Simulation summary

r2SCAN gives orthorhombic Ni4 Ru1 Si5 [Cmmm] an electronic DOS in a window of about ±0.2 eV centered on the Fermi energy of 0.313 states/eV per atom.
BEEF-vdW predicts that Co3PdNi4 [C2/m] has an electronic DOS in a window of about ±0.2 eV centered on the Fermi energy of 1.096 states/eV per atom, a spin polarisation in the vicinity of the Fermi level of -73.09 % and a largest local spin magnetic moment μ_spin of 1.738 Bohr magnetons.
r²SCAN+rVV10 gives tetragonal Mo5 Nb4 Ti1 [P4/mmm] (remark: doubtful) an electronic DOS in a window of about ±0.2 eV centered on the Fermi energy of 0.829 states/eV per atom.
r2SCAN gives tetragonal Mo3 Nb5 [P4/mmm] (-1.6% uniaxial strain along [001]) an electronic DOS in a window of about ±0.2 eV centered on the Fermi energy of 0.806 states/eV per atom, a strain energy per atom of 4.232 meV/atom and an applied uniaxial stress (σ > 0 for tension) of -4.678 GPa.